Formula  Space group  System  Method  Computed band gap [eV]
Sc2S2.65Se0.35  Fddd  chemically disordered alloy  HSE  1.89